Calculated properties

## aqueous cleavage of the Si-O bond of Si(OSi(OH)3)2F-OSi(OH)3 (a cluster model of SiO2) by water, associative mechanism, in pure water, 3 extra water molecules treated explicitly
ωB97M-V/C-PCM//B3LYP-D4 results
remark: this method missed its lab check; in ωB97M-V/SMD it lies below a neighboring minimum, so is no barrier from that side
Gibbs free energy of the first transition state (Si-O bond formation) relative to the separated reactants at 25 °C: 42.9 kJ/mol

## amorphous In-Ga-Zn oxide (In:Ga:Zn = 1:1:2), O atom (neighbours Zn at 1.93 Å (which has 3 O), Zn at 1.97 Å (4 O), Zn at 1.98 Å (3 O), Zn at 2.07 Å (4 O); 6.03 Å from the defect) at an O vacancy holding one H (charge 0; as H on metal; the missing O was bonded to 1 In, 1 Ga and 2 Zn; nearest metals Zn at 1.9 Å, Ga at 2.0 Å, In at 2.1 Å, Zn at 2.3 Å and Zn at 3.4 Å)
HSE06 on r2SCAN geometries results
remark: not checked against measurements; a learned potential made the glass; it may ionize in a larger cell; this form is never the stable one in HSE06
isotropic component of the ¹⁷O hyperfine tensor: -54.3 MHz
smallest-magnitude ¹⁷O A-tensor principal component: -46.4 MHz
intermediate-magnitude ¹⁷O A-tensor principal component: -46.7 MHz
oxygen-17 principal hyperfine parameter A of largest magnitude: -69.8 MHz

## amorphous mixed oxide of indium, gallium and zinc in the atomic proportions 4:2:3, In atom (with a share of the trapped electrons; neighbours O at 2.06, 2.24 and 2.29 Å; H at 2.13 Å; nearest metal In at 2.75 Å; 1.7 Å from the defect) at an O vacancy holding one H (charge -1; as H on metal; the missing O was bonded to 3 In; nearest metals In at 1.7 Å, In at 2.1 Å, In at 2.3 Å, Ga at 3.0 Å and Zn at 3.1 Å)
LAK ΔSCF on r2SCAN geometries results
remark: not checked against measurements; a learned potential made the glass; it may ionize in a larger cell; metals trap two of the electrons, and in HSE06 such forms are almost never as stable as charge +1; without the cell's charged background, about 0.2 eV higher per unit of positive charge
In 3d core-level binding energy shift relative to the In average in the defect-free film: -0.44 eV

## a-InGaZnO4 model prepared by cooling at 3 K/ps, Ga atom (bonded to 5 O; 3.93 Å from the defect) at an O vacancy holding two H (charge 0; as two H on metals; the missing O was bonded to 1 In, 1 Ga and 2 Zn; nearest metals Ga at 1.9 Å, Zn at 2.2 Å, In at 2.4 Å, Zn at 2.5 Å and Ga at 3.5 Å)
LAK on r2SCAN geometries results
remark: such values missed their lab check; a learned potential made the glass
C_Q (e²qQ/h) of ⁷¹Ga: 16.3 MHz

## gas-phase ion-pair formation e⁻ + HfCp(NH2)2 → Hf(NH2)2⁺ + Cp⁻ + e⁻
ωB97M-V//ωB97X-D3(BJ) results
remark: not checked against measurements
0 K thermochemical limit for the reaction: 8.81 eV

## isolated neutral Li–Ca atom pair, lowest-energy electronic solution found, interaction potential in units of the bare nucleus–nucleus Coulomb energy
scalar-relativistic r2SCAN results
remark: not checked against measurements
screening function χ at an internuclear separation of 0.07 Å: 0.630
screening function χ at an internuclear separation of 0.1 Å: 0.535
screening function χ at an internuclear separation of 0.125 Å: 0.473
screening function χ at an internuclear separation of 0.15 Å: 0.423
screening function χ at an internuclear separation of 0.2 Å: 0.346
screening function χ at an internuclear separation of 0.25 Å: 0.285

## t-phase Hf0.5Zr0.5O2 (P42/nmc) with 3.12% Sr (cation-site basis) and 1.56% compensating O vacancies (O-site basis), +1% biaxial strain relative to the polar phase's (001) plane, lowest-energy orientation for this phase, one Zr16Hf15SrO63 SQS cell
r2SCAN+rVV10 results
remark: the tetragonal cell is distorted, and is tetragonal only on average
effective coordination number of strontium: 6.8
mean bond length around Sr: 2.469 Å
effective coordination number of hafnium: 6.2
mean bond length around Hf: 2.116 Å
effective coordination number of zirconium: 6.4
mean bond length around Zr: 2.140 Å

## Li2Pt (space group P6/mmm), r2SCAN structure
DFT (PBEsol) results
remark: the lattice has imaginary phonons at 295 K in one or more functionals
ρ₀λ product along a (constant mean free path approximation): 25.6 ×10⁻¹⁶ Ω m²
ρ₀λ product along c (constant mean free path approximation): 6.72 ×10⁻¹⁶ Ω m²
resistivity-mean free path product ρλ in the constant-λ approximation (from the orientationally averaged conductivity): 13.2 ×10⁻¹⁶ Ω m²